{"compound": "bare CoSi2(111), ending in a Si-Co-Si trilayer", "system": "surface Si atom (bonded to 3 Co and 3 Si, and to F of the adsorbate; 0.1 Å above the adsorbate-free surface's top heavy atom) beside reacted hexafluorobutadiene (split into C4F5 (on Co and Si) and F (on Si)), coverage 0.91 per nm²", "method": "RPBE ΔSCF on r2SCAN+rVV10 geometries", "remark": "its lab check passed, but had no case like this; other products may be lower", "core-level Si 2p3/2 binding energy (from the Fermi level, calibrated to one measured line) [eV]": 99.89, "core-level Si 2p3/2 binding-energy shift (relative to the substrate's own line) [eV]": 0.40}
{"compound": "dehydrated amorphous SiO₂ with strained, exposed Si sites and 1.4 free OH/nm²", "system": "surface Si atom (bonded to 4 O, and to N of the adsorbate; 1.5 Å below the adsorbate-free surface's top heavy atom) beside intact adsorbed NMe3, adsorbed at a surface density of 0.69 × 10¹⁴ per cm²", "method": "r2SCAN ΔSCF on r2SCAN+rVV10 geometries", "remark": "its lab check passed, but had no case like this; one small patch, and a learned potential made the glass; the surface is metastable, as it has a lower form", "core-level Si 2p3/2 binding energy (from the vacuum level of the adsorbate-free surface, calibrated to one measured line) [eV]": 109.12, "core-level Si 2p3/2 binding-energy shift (relative to the substrate's own line) [eV]": 0.31, "initial-state part of the Si 2p3/2 shift (relative to the substrate's own line) [eV]": 0.66, "final-state (screening) part of the Si 2p3/2 shift (relative to the substrate's own line) [eV]": -0.35}